crystal, system, method, remark, BE(Y 3d5/2) relative to E_vac of the surface prior to adsorption (single-line experimental calibration) [eV]
hydroxylated (111) surface of bixbyite-type Y₂O₃ with a bridging OH coverage of 3.1 nm⁻², "surface Y atom (bonded to 6 O, and to Cl of the adsorbate; 0.9 Å below the adsorbate-free surface's top heavy atom) beside reacted MoO2Cl2 (split into ClMoO2 (on O and Y) and Cl (on Y)), areal coverage of 0.52 per square nanometer", r2SCAN ΔSCF on r2SCAN+rVV10 geometries, "its lab check passed, but had no case like this; its calibration, in a metal, may not carry over; other products may be lower; less sure for a transition metal in a compound", 160.48